1. Ta4CoSi (I422), (100) surface, 12.2 Å film: LDA work function 3.91 eV
2. CoSI (C2/m, no. 12), 2D slab, layer number N = 1: evGW0@r²SCAN calculated smallest direct gap 2.340 eV